At the LAK on r2SCAN geometries level, the nearest metal to an H on metal at an O vacancy holding two H (charge +2) in amorphous In-Ga-Zn-O (In:Ga:Zn = 1:3:2) (remark: such values missed their lab check; a learned potential made the glass; some sites include a lasting rearrangement of the glass) shows a size of the quadrupole coupling C_Q of ⁷¹Ga (mean over 7 sites where that is Ga) of 15.1 MHz, a size of the quadrupole coupling C_Q of ⁷¹Ga (lowest of 7 sites where that is Ga) of 7.3 MHz, a size of the quadrupole coupling C_Q of ⁷¹Ga (highest of 7 sites where that is Ga) of 26.9 MHz and a scatter (1σ) of the size of the quadrupole coupling C_Q of ⁷¹Ga (over 7 sites where that is Ga) of 6.5 MHz.